DFT results

| Compound | Space group | Functional | Formation energy [eV per atom] |
|---|---|---|---|
| hexagonal Sc2FeOs3 | P63/mmc, No. 194 | DFT (r2SCAN) | -0.39 |